Calculated properties

Ni2Si3 in P63/mmc, neutral Ni vacancy, 40-atom cell, Si-rich by DFT (r2SCAN) → defect formation enthalpy ΔH_f 1.34 eV
ScZr3N in #221, neutral missing scandium atom, 35-atom supercell, referenced to the pure elements by r2SCAN+rVV10+SOC (remark: doubtful: it includes the strain energy of another functional's geometry) → defect formation enthalpy ΔH_f 2.62 eV
CoPtNi6 in #187, neutral hydrogen at an interstitial site, 24-atom supercell, referenced to the pure elements by PET-OMat-S (machine-learned potential) → defect formation enthalpy ΔH_f 0.07 eV
CdAl2S3Se in #1, neutral antisite sulfur on the selenium sublattice, 35-atom supercell, referenced to the pure elements by BLYP (remark: doubtful: it includes the strain energy of another functional's geometry) → defect formation enthalpy ΔH_f -0.43 eV